Computed values

Compound	Symmetry	Case	Functional	Remark	Surface energy γ [J m⁻²]
Au5Cu	Amm2	(010) surface, 7.1 Å film	hybrid DFT (HSE06)	doubtful: it includes the strain energy of another functional's geometry	1.0
Ti2Ni2Al	P4/mbm, #127	(100) slab, t_film = 6.7 Å	DFT (r2SCAN)	-	2.5